First-principles data

Q: What does r2SCAN+rVV10 give for fluorinated cubic bixbyite In₂O₃(111), with 3.4 bridging F per nm², after replacing 3.4 O per nm² by 2 F each (surface unit cell of 1.78 nm²) (remark: a rebuilt layer, which a real surface needn't reach)?
A: The mean Bader charge (added F bonded to 3 In) is -0.78 e and the mean F-In bond length (added F bonded to 3 In) is 2.293 Å.